Calculated properties

| crystal | theory | remark | result |
|---|---|---|---|
| Hf<sub>2</sub>Ge (112) deposited on BeSe (110) | r2SCAN+rVV10 with HSE06 band edges | this method failed a lab check: a barrier's change between two metals on one substrate | Schottky barrier height for electrons 1.84 eV; Schottky barrier height for holes 1.49 eV |
| SrPd<sub>2</sub> (111) deposited on Ag<sub>2</sub>BaS<sub>2</sub> (0001) | r2SCAN+rVV10 with HSE06 band edges | this method failed a lab check: a barrier's change between two metals on one substrate | Schottky barrier height for electrons 0.26 eV; Schottky barrier height for holes 1.72 eV |
| Er<sub>5</sub>Si<sub>3</sub> deposited on Si (001), with Pd segregated at the interface | r2SCAN with HSE06 band edges | this method failed its lab check; 4f levels left out | Schottky barrier height for electrons 0.29 eV; Schottky barrier height for holes 0.83 eV |
| ScGe<sub>2</sub> (021) deposited on MgI<sub>2</sub> (01-11) | r2SCAN+rVV10 with HSE06 band edges | this method failed a lab check: a barrier's change between two metals on one substrate | Schottky barrier height for electrons 2.34 eV; Schottky barrier height for holes 1.80 eV |
| Ti3Pt on diamond(001) | r2SCAN with HSE06 band edges | this method failed its lab check | Schottky barrier height for electrons 3.34 eV; Schottky barrier height for holes 1.96 eV |
| Cr<sub>2</sub>AlC (10-10) deposited on cubic GaN (110) | r2SCAN+rVV10 with HSE06 band edges | this method failed a lab check: a barrier's change between two metals on one substrate | Schottky barrier height for electrons 0.69 eV; Schottky barrier height for holes 2.32 eV |
| PdCu deposited on SiGe (001) | r2SCAN with HSE06 band edges | this method failed its lab check | Schottky barrier height for electrons 0.70 eV; Schottky barrier height for holes 0.33 eV |
| a-Ta<sub>0.8</sub>B<sub>0.2</sub>O<sub>2.3</sub> in contact with GaN | r2SCAN with hybrid band edges | a learned potential made the glass; this method failed a lab check: barrier for electrons | conduction band offset (barrier for electrons) 1.483 eV |
| Pt(001) on Sr-ended SrZrO3(101) (orthorhombic perovskite structure) | r2SCAN+rVV10 with HSE06 band edges | - | Schottky barrier height for electrons 2.33 eV |
| Mn<sub>3</sub>Ga (001) deposited on InGaP<sub>2</sub> (100) [zincblende (110)] | r2SCAN+rVV10 with HSE06 band edges | this method failed a lab check: a barrier's change between two metals on one substrate | Schottky barrier height for electrons 0.75 eV; Schottky barrier height for holes 1.03 eV |
| Zr<sub>2</sub>Se (010) deposited on hexagonal MoTe<sub>2</sub> (0001) | r2SCAN+rVV10 with HSE06 band edges | this method failed a lab check: a barrier's change between two metals on one substrate | Schottky barrier height for electrons 0.29 eV; Schottky barrier height for holes 0.91 eV |
| P-3m1 Ti2O(10-10) on P42/mnm NiF2(100) | r2SCAN+rVV10 with HSE06 band edges | this method failed a lab check: a barrier's change between two metals on one substrate | Schottky barrier height for electrons 2.66 eV; Schottky barrier height for holes 3.33 eV |
| ZrSi (001) deposited on Lu<sub>2</sub>Sn<sub>2</sub>O<sub>7</sub> (110) | r2SCAN+rVV10 with HSE06 band edges | this method failed a lab check: a barrier's change between two metals on one substrate | Schottky barrier height for electrons 0.24 eV; Schottky barrier height for holes 4.22 eV |
| Ag3Sn on GaAs(110) | r2SCAN with HSE06 band edges | this method failed its lab check | Schottky barrier height for electrons 0.80 eV; Schottky barrier height for holes 0.42 eV |
| Pt (001) on Hf-ended SrHfO<sub>3</sub> (010) | r2SCAN+rVV10 with HSE06 band edges | - | Schottky barrier height for electrons 3.24 eV |
| ScAl<sub>3</sub> deposited on InGaP<sub>2</sub> (001) | r2SCAN with HSE06 band edges | this method failed its lab check | Schottky barrier height for electrons 0.73 eV; Schottky barrier height for holes 1.01 eV |
| a-Sr<sub>2</sub>Y<sub>2</sub>O<sub>5</sub> in contact with 4H-SiC | r2SCAN with hybrid band edges | a learned potential made the glass; this method failed a lab check: barrier for electrons | conduction band offset (barrier for electrons) -0.143 eV |
| Ta<sub>3</sub>B<sub>4</sub> deposited on BAs (110) | r2SCAN with HSE06 band edges | this method failed its lab check | Schottky barrier height for electrons 1.36 eV; Schottky barrier height for holes 0.40 eV |
| LaCu2 on 6H-SiC(0001) | r2SCAN with HSE06 band edges | this method failed its lab check | Schottky barrier height for electrons 1.11 eV; Schottky barrier height for holes 1.80 eV |
| In (101) deposited on SrCaSn (001) | r2SCAN+rVV10 with HSE06 band edges | this method failed a lab check: a barrier's change between two metals on one substrate | Schottky barrier height for electrons 0.48 eV; Schottky barrier height for holes 0.14 eV |
| YMg (100) deposited on CaMoO<sub>4</sub> (001) | r2SCAN+rVV10 with HSE06 band edges | this method failed a lab check: a barrier's change between two metals on one substrate | Schottky barrier height for electrons 0.31 eV; Schottky barrier height for holes 4.50 eV |
| PtSi deposited on AlGaSb<sub>2</sub> (001) | r2SCAN with HSE06 band edges | this method failed a lab check: a barrier's change between two contacts on one III–V crystal; this method failed a lab check: a barrier's change between two nitrides or other such compounds on Si or Ge | Schottky barrier height for electrons 0.50 eV; Schottky barrier height for holes 0.35 eV |
| Ni<sub>3</sub>Ge (111) deposited on Sr<sub>3</sub>V<sub>2</sub>O<sub>8</sub> (0001) | r2SCAN+rVV10 with HSE06 band edges | this method failed a lab check: a barrier's change between two metals on one substrate | Schottky barrier height for electrons 2.31 eV; Schottky barrier height for holes 2.92 eV |
| NiB (111) deposited on cubic ZnS (110) | r2SCAN+rVV10 with HSE06 band edges | this method failed a lab check: a barrier's change between two metals on one substrate | Schottky barrier height for electrons 1.45 eV; Schottky barrier height for holes 1.96 eV |
| Ta<sub>2</sub>B (101) deposited on CsHgF<sub>3</sub> (100) | r2SCAN+rVV10 with HSE06 band edges | this method failed a lab check: a barrier's change between two metals on one substrate | Schottky barrier height for electrons -0.26 eV; Schottky barrier height for holes 2.59 eV |
| MnGa (001) deposited on ThOS (001) | r2SCAN+rVV10 with HSE06 band edges | this method failed a lab check: a barrier's change between two metals on one substrate | Schottky barrier height for electrons -0.30 eV; Schottky barrier height for holes 2.14 eV |
| Sr<sub>5</sub>Si<sub>3</sub> deposited on Si (110), with In segregated at the interface | r2SCAN with HSE06 band edges | this method failed its lab check | Schottky barrier height for electrons 0.72 eV; Schottky barrier height for holes 0.40 eV |
| PaN (110) deposited on cubic CdS (110) | r2SCAN+rVV10 with HSE06 band edges | this method failed a lab check: a barrier's change between two metals on one substrate | Schottky barrier height for electrons 0.01 eV; Schottky barrier height for holes 2.10 eV |
| Zr<sub>2</sub>Si deposited on Si (110), with Hf segregated at the interface | r2SCAN with HSE06 band edges | this method failed its lab check | Schottky barrier height for electrons 0.28 eV; Schottky barrier height for holes 0.84 eV |
| Fd-3m ScNi2(110) on Fd-3m Si(110) | r2SCAN+rVV10 with HSE06 band edges | this method failed a lab check: a barrier's change between two metals on one substrate | Schottky barrier height for electrons 0.60 eV; Schottky barrier height for holes 0.51 eV |
| Ti<sub>3</sub>SiC<sub>2</sub> deposited on c-BN (001) | r2SCAN with HSE06 band edges | this method failed its lab check | Schottky barrier height for electrons 2.02 eV; Schottky barrier height for holes 3.76 eV |
| P63/mmc Ru(10-10) on I41/a SrMoO4(101) | r2SCAN+rVV10 with HSE06 band edges | this method failed a lab check: a barrier's change between two metals on one substrate | Schottky barrier height for electrons 1.02 eV; Schottky barrier height for holes 4.16 eV |